PBEsol predicts that Cl substituting for N (site 1 of 7) in Hf7ZrCN7 in P1 (1 in 14) has a unit-cell parameter a of 3.166 Å, a unit-cell parameter b of 5.480 Å, a lattice parameter c of 11.41 Å, a ⟨dNN⟩ (dopant site, 6-fold coordination) of 2.455 Å and a per-atom volume change ΔV/V0 of 2.823 %.
SevenNet-l3i5 (machine-learned potential) gives TlGaSe2 in I4/mcm a formation enthalpy of -0.57 eV/atom.